Calculated properties

At the r²SCAN on HSE06 geometries level, the (Li_i + V_Si) complex in diamond cubic silicon (charge +1, spin 1, about Cs symmetry, nucleus: Si with 3 Si at 2.31 to 2.35 Å and 1 Li at 2.46 Å, with the most spin, mean of 2 alike) (remark: the isotropic part lacks core polarization) shows a ²⁹Si isotropic hyperfine coupling constant of -53.2 MHz and an axial spin-dipolar term b of the ²⁹Si A-tensor (A∥ = a_iso + 2b) of -23.1 MHz. At the harmonic transition-state theory on rev-vdW-DF2 level, the surface reaction NH3(ads) + I(ads) → NH2(ads) + HI(ads) on Mo/N-terminated β-Mo2N(001) (remark: this method missed its lab check on barriers; the program warned about an electronic state) shows a log10 of the forward rate constant in s⁻¹ at 200 °C, per site at unit coverages of -11.4, a log10 of the forward rate constant in s⁻¹ at 300 °C, per site at unit coverages of -7.2 and a log10 of the forward rate constant in s⁻¹ at 400 °C, per site at unit coverages of -4.3. According to optB88-vdW//rev-vdW-DF2, ring cleavage of surface-bound cyclo[CCCCHCHCH] to give the open-chain species CCHCHCHCC* on Ir(111) (remark: not checked against measurements) has a ΔrE for separately adsorbed species of -0.70 eV. According to optB88-vdW//r²SCAN+rVV10, the reaction [C6H6N]* + GaMe3 → Me* + [C6H6N]GaMe2 (GaMe3 = trimethylgallium) at a full inhibitor layer of aniline (bound by aniline + OH* → C6H6N* + H2O; 4.5 per nm²), less one molecule per cell, on amorphous Al2O3 surface with an OH density of 7.2 nm⁻² (lateral cell area: 1.11 nm²) (remark: not checked against measurements; one patch of a glass that a learned potential made; the slab has a lower form) has an energy of the adsorbed products relative to the separated reactants of 0.18 eV and a reaction energy from the separated reactants to the separated products of 0.77 eV.